DFT results

| crystal | system | theory | remark | result |
|---|---|---|---|---|
| alpha-cristobalite SiO2 (101) surface carrying 4.9 × 10¹⁴ single silanols/cm² | band of the Si-O stretch of OH bonded to Si (mixed with the motion of the slab's own bonds; bend of OH bonded to Si; one mode per cell) at the reacting site before the step O-Hf(C5H5)(NMe2)(OH)* + H2O → O-Hf(C5H5)(OH)2* + HNMe2 (earlier: HfCp(NMe2)3 binds at O-H and loses NMe2 as HNMe2, then H2O replaces the grafted group's NMe2 with OH, releasing HNMe2), cell area 1.6 nm² | r²SCAN+rVV10 | not checked against measurements | infrared intensity (per cell, field normal to the surface) 1.3 km/mol |
| fluorinated (-111) face of monoclinic-phase HfO2 carrying 18.3 fluorine atoms per square nanometer | C atom (bonded to 3 H and O) of intact adsorbed SiMe3(OMe), adsorbed at an areal density of 0.76/nm² | HSE06 ΔSCF on r²SCAN+rVV10 geometries | its lab check passed, but had no case like this; the surface is metastable, as it has a lower form; a bond of the surface opens | core-level C 1s binding energy (from the vacuum level of the adsorbate-free surface, calibrated to one measured line) 293.55 eV |